Calculated properties

At the RPBE level, the (010) surface of HfSnO4 (P21/m) (5.2 Å film) (remark: doubtful: it includes the strain energy of another functional's geometry) shows a surface formation energy of 1.28 J/m^2.

At the r²SCAN level, the (112̄0) surface of RbO₃Br (R3m, rhombohedral) (9.2 Å thick layer) shows a surface formation energy of 0.22 J/m^2.